[SevenNet-0 (machine-learned potential)] O1 Sc3 (R-3c): cell volume per atom = 18.0 A^3/atom
[DFT-HSE06] Ga7 Hg1 (Fm-3m): cell volume per atom = 19.3 A^3/atom